DFT results

YHf2Ga4 (I4/mmm) was studied in r²SCAN, where its field gradient Vzz (Y) equals 9.33 ×10²¹ V/m², its field gradient's asymmetry (Y) equals 0.00, its field gradient Vzz (Hf) equals -15.0 ×10²¹ V/m², its field gradient's asymmetry (Hf) equals 0.00, its quadrupole coupling size (Hf) equals 1219 MHz and its highest NQR line (Hf) equals 261 MHz.